## wurtzite AlN in P63mc, Ti on Al's site next to Zr on Al's site, charge +1, spin 1/2, about Cs symmetry, nucleus: Al with 4 N at 1.86 to 1.90 Å, 3.23 Å from the atom with the most spin, mean of 2 alike
DD-PBE0 on HSE06 geometries results
quadrupole coupling eQVzz/h of ²⁷Al: -3.20 MHz
net spin on the atom (in its Voronoi cell): 0.004 electrons